Within ωB97M-V/SMD//B3LYP-D4, the first transition state for Ga–P bond cleavage in Ga(OH)2(H2O)-PH2 (GaP cluster model) by HBr in water (3 further explicit waters, etchant at 1 mol/L, its parts already together, a path on which the metal first binds the new group; at this point: Ga-Br forms) (remark: the vibrations don't confirm a saddle) is found to have a Wiberg index for the partially formed Ga-Br bond of 0.24.